{"compound": "fluorinated monoclinic HfO2(-111) surface with 18.3 F atoms per nm²", "system": "one impact of a neutral 50 eV Ne atom, vertical incidence, aimed 0.1 Å from the highest Hf, line passing 0.54 Å from an F at z = +1.8 Å and 0.10 Å from an Hf at z = 0 (z up from the top), slab 0 K, depth below the host's top atom, negative above", "method": "r2SCAN molecular dynamics", "remark": "one trajectory, not a mean", "projectile depth d(t = 26 fs) [Å]": -1.46, "projectile depth d(t = 46.9 fs) [Å]": -1.69, "projectile depth d(t = 66.9 fs) [Å]": -2.45, "projectile depth d(t = 80.2 fs) [Å]": -3.09, "projectile depth d(t = 100 fs) [Å]": -4.12}